Simulation summary

tetragonal MgScNO (space group P4/mmm, no. 123), under uniaxial strain of -1.2% in the [001] direction by PET-MAD-S 1.6 (machine-learned potential) → V/N 10.4 Å³ per atom
tetragonal MoNb2CN2 (space group I4/mmm, no. 139) by MACE-MPA-0 (machine-learned potential) → elastic constant C44 39.72 GPa, ν_VRH 0.364, aggregate compressional wave velocity VP 6.912 km s⁻¹, S-wave velocity of the polycrystalline material 3.198 km s⁻¹, θD^el 478.9 K
Mg3HfZr2Ni6 (space group Immm) by hybrid DFT (HSE06) → formation enthalpy -0.31 eV/atom
hexagonal SrAl2O4 (space group P6322, no. 182) by MACE-MPA-0 (machine-learned potential) → lowest q = 0 optical phonon frequency ν_opt (minus sign if imaginary) -108.3 cm-1
rhombohedral BaSnF6 (space group R-3m, no. 166), under uniaxial strain of +2% in the [11-20] direction by DFT (r2SCAN) (remark: without LO-TO splitting) → highest-frequency Γ mode without LO–TO splitting 582 cm-1
tetragonal HfIr2B2 (space group I4/mmm, no. 139) by BEEF-vdW → calculated band gap 0.00 eV
hexagonal Hf2ZrNbN4 (space group P-6m2, no. 187) by DFT (PBEsol) → V/N 11.2 Å³ per atom
cubic Cs2CuInCl6 (space group Fm-3m, no. 225) by DFT (PBEsol) → electronic density of states near the Fermi level (within about 0.2 eV) 0.184 states/eV per atom
monoclinic Al2NP (space group Cm, no. 8) by DFT (r2SCAN) (remark: doubtful) → harmonic mean of the directional hole effective masses 0.479 m₀
AuSn (space group R-3m) by hybrid DFT (HSE06) → electronic density of states near the Fermi level (within about 0.2 eV) 0.373 states/eV per atom, mean Fermi speed 15.45 10⁵ m/s
monoclinic ordered Cs0.75Rb1.25Se (space group Pm, no. 6) by hybrid DFT (HSE06) → calculated minimum direct band gap 2.551 eV
BaMgO2 (space group P4/nmm) by AM05 → CBM effective mass 0.52 m₀
rhombohedral NaBiSe2 (space group R3m, no. 160) by DFT (PBEsol) → CBM effective mass 0.16 m₀
rhombohedral BaMg2Sb2O8 (space group R-3, no. 148), lattice parameters set to BaMg2As2O8 values by r2SCAN+D3(BJ)-ATM → calculated minimum direct band gap 2.961 eV
Rb2HgO2 (space group I4/mmm), -3% biaxial strain in the (110) plane by PET-OMat-S+D3(BJ) (machine-learned potential) → energy relative to the unstrained structure 10.78 meV/atom, mean in-plane stress σ∥ (positive = tensile) -2.537 GPa
tetragonal Ti3Mo2Pt (space group P4/mmm, no. 123), at 4 GPa by DFT (r2SCAN) → volume change -1.987 %